Computed values

## Al$_2$As$_2$InSb in No. 8
MACE-MPA-0 (machine-learned potential) results
modulus of rigidity (Hill average): 24.36 GPa
Hill-averaged Young's modulus: 63.82 GPa
highest Gamma-point phonon wavenumber of the calculated cell: 331.1 1/cm
Poisson's ratio (Hill): 0.310
estimated Vickers hardness (empirical correlation): 3.679 GPa
v$_L$ (polycrystal): 4.440 km/s

## C38-type manganese aluminum germanide, uniaxially strained by +2% along [001]
r2SCAN results
DOS near E$_F$ (about ±0.2 eV): 0.325 states/eV per atom
spin polarisation near the Fermi level: 48.97 %
maximum local spin moment: 2.646 μB
strain-induced change in total energy: 4.317 meV atom⁻¹
uniaxial stress (tension positive): 4.431 GPa
experiment: unstrained MnAlGe (Cu2Sb type, P4/nmm): ordered moment = 1.7 μB (for Mn, M(I) site)